Computed values

According to DFT-LDA, a sheet of WSeS (C2/m) (3 layers) has an electron affinity χ of 4.11 eV.